First-principles data

Crystal; Space group; Method; Result; experiment
triclinic CaLaMgTaO6; P-1, triclinic; evGW0; calculated Eg 7.26 eV; -
BiSI; P3m1; r2SCAN+rVV10; "theoretical density 6.21 g cm⁻³; formation energy ΔEcp relative to the most competing phases 43 meV/atom; cohesive energy 2.79 eV per atom"; BiSI (paraelectric phase I, Pnma): density = 6.75 g/cm³ (X-ray density)
FeAu; P4/mmm; r2SCAN; "rigidity modulus 50 GPa; elastic modulus 135 GPa"; -
CuTcO3; Cc; r2SCAN linear response; "magnon bandwidth from linear-response theory 154 meV; linear-response Curie–Weiss temperature ΘCW -536 K; magnon velocity from linear response 53.7 km s⁻¹; mean-field Néel temperature T_N from linear-response theory 533 K"; -
infinite-layer LaNiO2; -; r2SCAN; "rigidity modulus 73 GPa; elastic modulus 190 GPa"; -
trigonal WSb2F; P3, trigonal; r2SCAN+rVV10; calculated Eg 0.00 eV; -
monoclinic Cr2Cu5Ga3; P2_1/m, monoclinic; r2SCAN; "largest atom-resolved magnetic moment 2.79 Bohr magnetons; μ0M 0.03 T; magnitude of the spin polarization at the Fermi level 1 %; energetic preference for ferromagnetism over the lowest-lying alternative ordering -278 meV per magnetic atom"; -
Cr3SiP2; Pnma; r2SCAN; bulk modulus K 98 GPa; -